Li5AsSe4Br2 (space group Amm2); r2SCAN with independent particles and HSE06's gap, where absorption reaches 1 per μm (remark: by direct transitions alone, 0.33 eV above the indirect gap); photon energy at which the absorption coefficient reaches 1 μm⁻¹: 2.46 eV
ZnAlSbTe (space group Pmm2); r2SCAN with independent particles and HSE06's gap, where absorption reaches 1 per μm (remark: by direct transitions alone, 0.49 eV above the indirect gap); photon energy at which the absorption coefficient reaches 1 μm⁻¹: 1.80 eV
ScAl3N4 (space group Amm2); r2SCAN with independent particles and HSE06's gap, where absorption reaches 1 per μm (remark: by direct transitions alone, 0.64 eV above the indirect gap); photon energy at which the absorption coefficient reaches 1 μm⁻¹: 4.79 eV
Zn8Te7Se (space group P-42m); an independent-particle absorption spectrum (r2SCAN, shifted to HSE06's gap); photon energy at which the absorption coefficient reaches 1 μm⁻¹: 2.25 eV; long-wavelength birefringence in the independent-particle approximation: 0.001; difference in optical absorption threshold between polarizations: 0.00 eV; static refractive index in the independent-particle approximation: 2.70; electronic contribution to the relative permittivity at the independent-particle level: 7.27; theoretical maximum solar cell efficiency for a film 100 nm thick: 9.4 %
Cu2CdSnSe2S2 (space group C2); r2SCAN with independent particles and HSE06's gap, where absorption reaches 1 per μm; photon energy at which the absorption coefficient reaches 1 μm⁻¹: 0.96 eV
ordered Mg0.5Hg0.5Se (space group I-42d); r2SCAN with independent particles and HSE06's gap, where absorption reaches 1 per μm; photon energy at which the absorption coefficient reaches 1 μm⁻¹: 1.70 eV
chalcopyrite CuAlSe2; r2SCAN with independent particles and HSE06's gap, where absorption reaches 1 per μm; photon energy at which the absorption coefficient reaches 1 μm⁻¹: 2.43 eV
byströmite (MgSb2O6); r2SCAN with independent particles and HSE06's gap, where absorption reaches 1 per μm (remark: 0.77 eV above the gap); photon energy at which the absorption coefficient reaches 1 μm⁻¹: 3.97 eV
ZrNb3O6 (space group R-3), gap: HSE06, wavelength: 589, thickness: 500; r2SCAN with independent particles and HSE06's gap, where absorption reaches 1 per μm (remark: by direct transitions alone, 0.25 eV above the indirect gap); photon energy at which the absorption coefficient reaches 1 μm⁻¹: 2.18 eV
LiSbS2 (space group R-3); r2SCAN with independent particles and HSE06's gap, where absorption reaches 1 per μm (remark: by direct transitions alone, 0.55 eV above the indirect gap); photon energy at which the absorption coefficient reaches 1 μm⁻¹: 2.09 eV
Cd2GeO4 (space group R-3); r2SCAN with independent particles and HSE06's gap, where absorption reaches 1 per μm; photon energy at which the absorption coefficient reaches 1 μm⁻¹: 3.22 eV